First-principles data

## Th3SiC (Cmcm, #63)
DFT (r2SCAN) results
magnetic moment: 0.00 μB/atom